* wurtzite GaN (P63mc), interstitial Mo, net spin 2 μB at charge +2 and 1 μB at charge +1: DD-r²SCAN (remark: from an extrapolated curve; such barriers missed their lab check, and real ones can be far lower) height of the crossing point above the initial-state minimum in the configuration coordinate diagram, electron capture at q = +2 0.05 eV
* bare Co(0001), Cl atom (bonded to 3 Co of the surface; one of 2 alike) of reacted Cl2 (split into 2 × Cl (on Co)), coverage 1.19 per nm²: RPBE ΔSCF on r²SCAN+rVV10 geometries (remark: not checked against measurements; other products may be lower) Cl 2p3/2 binding energy plus the adsorbate-free surface's work function, minus the same level's binding energy for Cl bonded to Cl in gas-phase Cl₂ -4.34 eV
* In-for-Ge substitution in suspended single-layer GeSe with puckered (phosphorene-like) structure: r²SCAN+rVV10 + spin-orbit coupling (remark: such values missed their lab check) donor level (1+/0) above E_v 0.25 eV, donor level (1+/0) below E_c 1.32 eV, (+1/0) charge transition level relative to the vacuum level -4.72 eV, acceptor level (0/1-) above E_v 0.73 eV, acceptor level (0/1-) below E_c 0.83 eV, (0/-1) charge transition level relative to the vacuum level -4.24 eV
* Ir_6 on monolayer h-BN, lowest form found, unreacted with the surface: PBEsol (remark: the same calculation in r2SCAN+rVV10 missed its lab check) binding energy per atom relative to isolated adatoms (positive = bound) 3.47 eV, energy to remove one atom from the cluster as an isolated adatom 5.25 eV, energy per metal atom referenced to the bulk phase of the metal 3.28 eV, per-atom atomization energy of the supported cluster, to free atoms and the bare surface 5.10 eV, fragmentation energy into adsorbed clusters of 4 and 2 atoms 5.68 eV, fragmentation energy into adsorbed clusters of 3 and 3 atoms 6.19 eV
* formation of 2 OH* from H₂O* and O* on the Mo(110) facet: rev-vdW-DF2 (remark: not checked against measurements) Δ_rE for separately adsorbed species -0.32 eV
* diamond cubic Si (Fd-3m), S on Si's site next to interstitial N, charge +1, Cs symmetry: HSE06 at r²SCAN's lattice average distance between the defect N and its 3 neighbouring Si atoms in a supercell of 64 lattice sites sampled at a single k-point 1.728 angstrom, average distance between the defect S and its 3 neighbouring Si atoms in a supercell of 64 lattice sites sampled at a single k-point 2.314 angstrom
* gas-phase reaction YCp3 → YCp2 + Cp: PBE0-D3(BJ) closest Y···C distance to the leaving ligand in the undissociated reactant 2.656 angstrom, longest Y-C bond length to the leaving ligand in the reactant 2.710 angstrom, total Wiberg-Mayer bond order to the leaving ligand 0.99, net Bader charge on the leaving group in the reactant -0.65 e, electronic dissociation energy to frozen fragments 436 kJ/mol
* gas-phase dissociative electron attachment e⁻ + n-C3F7I → CF2ICF2⁻ (as loosely held pieces) + CF3, parent molecule: heptafluoro-1-iodopropane: r²SCAN-D4//ωB97X-D3(BJ) (remark: not checked against measurements) thermochemical onset at 0 K 0.61 eV